- the aqueous oxidation of the Si-Sb bond of SiH2(OH)-SbH2 (a cluster model of antimony-doped silicon) by peracetic acid, 3 further explicit waters, etchant at 1 mol/L, an alternative to the lowest path found, multistep oxidation: LC-ωPBE-D3(BJ)/SMD//B3LYP-D4 (remark: this method missed its lab check) Gibbs energy barrier at 25 °C (largest rise from the reactants or any minimum reached first) 105.4 kJ/mol